Computed values

| formula | case | theory | remark | initial-state W 4f binding-energy shift (relative to the mean line inside the electrode) [eV] |
|---|---|---|---|---|
| metal-insulator-metal stack (amorphous SiO2, W(110) electrodes, O excess of 1.8 atoms/nm²) | model's only W atom bonded to six W and two O in the electrode in a stack | PBEsol on r2SCAN geometries | atoms' shifts narrowly missed their lab check; one small model of the interface; the stack has a lower, rebuilt form | 0.37 |